Formula	Space group	Case	Method	Remark	Isotropic part of the ¹⁷O hyperfine tensor [MHz]	A_dip(¹⁷O) (A∥ = A_iso + 2A_dip) [MHz]
alpha-quartz SiO2	P3221	vacancy of Si next to interstitial H, charge +1, spin 1, about C1 symmetry, nucleus: O with 2 Si at 1.69 to 1.70 Å, part of the defect, 2.87 Å from the atom with the most spin	r2SCAN on HSE06 geometries	in a test radical the isotropic part was over 25% off the all-electron value	1.09	-0.22